First-principles data

Compound	Symmetry	Case	Method	Density of states within about 0.4 eV of the Fermi level [states/eV per atom]
RuNiSi4	P4/mmm	Pd substituting for Ru, 1 in 4	PBEsol	0.275
hexagonal Ta5Si3	P63/mcm	neutral Ta vacancy (8-fold site), 32-atom cell	BLYP	0.666